Calculated properties

Compound, Symmetry, System, Functional, Remark, Result
TiS2, P63/mmc, -, LDA, -, average DOS within approximately ±0.2 eV of the Fermi level 0.388 states/eV per atom
V₅C₃P₂, #166, with the lattice vectors of Ti₅C₃P₂, r²SCAN, -, average DOS within approximately ±0.2 eV of the Fermi level 0.693 states/eV per atom
Ti₂Ru₇, #69, -, r²SCAN+SOC, -, average DOS within approximately ±0.2 eV of the Fermi level 1.204 states/eV per atom
Nb₅MnPt₄, #123, -, LDA, doubtful, average DOS within approximately ±0.2 eV of the Fermi level 0.939 states/eV per atom
RbSbV₂O₆, #121, -, PBEsol, -, average DOS within approximately ±0.2 eV of the Fermi level 0.421 states/eV per atom; electron spin polarization in an energy window around EF -1.40 %; maximum local spin moment 0.247 Bohr magnetons
LaYCu₂Si₂, #164, -, r²SCAN+SOC, -, average DOS within approximately ±0.2 eV of the Fermi level 0.285 states/eV per atom
RhPtAl₂, #225, with the lattice vectors of RhNiAl₂, HSE12s, -, average DOS within approximately ±0.2 eV of the Fermi level 0.472 states/eV per atom; ⟨vF⟩ 6.780 10⁵ m/s
PbMn₂S₆, #162, -, LDA, not the ground state, average DOS within approximately ±0.2 eV of the Fermi level 0.650 states/eV per atom; electron spin polarization in an energy window around EF 31.19 %; maximum local spin moment 2.407 Bohr magnetons
Ta₃ZrW₂C₃, #156, -, LDA, -, average DOS within approximately ±0.2 eV of the Fermi level 0.468 states/eV per atom
W₂Ru₅, #166, "biaxial ε∥ = +2.4%, (0001) plane", HSE06, -, "average DOS within approximately ±0.2 eV of the Fermi level 0.798 states/eV per atom; total energy per atom referenced to zero strain 28.71 meV/atom; average in-plane normal stress (+ tensile, − compressive) 13.51 GPa"
TiCoGe, #186, -, r²SCAN, -, average DOS within approximately ±0.2 eV of the Fermi level 0.878 states/eV per atom; Hill shear modulus 72.39 GPa; Young's modulus (Voigt–Reuss–Hill average) 189.4 GPa; relative energy vs. the P6̄2m polymorph 51.36 meV/atom; VRH Poisson's ratio 0.308; isotropic aggregate VP 6.029 km/s
ScHfAu₄, #12, +1.5% [001]/[010] shear strain, r²SCAN-L, -, average DOS within approximately ±0.2 eV of the Fermi level 0.228 states/eV per atom
Ag₂Au₅, #166, -, OFR2, -, average DOS within approximately ±0.2 eV of the Fermi level 0.275 states/eV per atom
ErHf₂Ga₄, #139, -, PBEsol, doubtful, average DOS within approximately ±0.2 eV of the Fermi level 1.586 states/eV per atom; electron spin polarization in an energy window around EF -52.88 %
LuCoGe3, I4mm, -, HSE06, -, average DOS within approximately ±0.2 eV of the Fermi level 0.222 states/eV per atom
TiRu2Ni, I-4m2, -, LDA, -, average DOS within approximately ±0.2 eV of the Fermi level 1.006 states/eV per atom; ⟨vF⟩ 3.209 10⁵ m/s